DFT results

Q: What does DFT-PBEsol give for Pb2FeNbO6 [P4/mmm]?
A: The net spin moment is 0.33 μB/atom.